Computed values

Compound, Symmetry, System, Method, Remark, Result
ZrFeCo, Imma, -, r²SCAN+Gutzwiller, -, mass enhancement by the Gutzwiller approximation 1.20
Pr2Fe3CoGe4, #115, bands: pbesol, PBEsol+Gutzwiller, 4f moments left out, "mass enhancement by the Gutzwiller approximation 1.24; electronic heat capacity coefficient γ by the Gutzwiller approximation, per formula unit 33.6 mJ/(mol K²); root-mean-square local moment along one axis by the Gutzwiller approximation, on the most magnetic site 1.827 μB"
Y12Ni6Pb, #204, bands: pbesol, PBEsol+Gutzwiller, -, "mass enhancement by the Gutzwiller approximation 1.00; electronic heat capacity coefficient γ by the Gutzwiller approximation, per formula unit 57.9 mJ/(mol K²); root-mean-square local moment along one axis by the Gutzwiller approximation, on the most magnetic site 0.70 μB"
Zr2V2C3, #12, -, r²SCAN+Gutzwiller, -, "mass enhancement by the Gutzwiller approximation 1.05; root-mean-square local moment along one axis by the Gutzwiller approximation, on the most magnetic site 1.67 μB"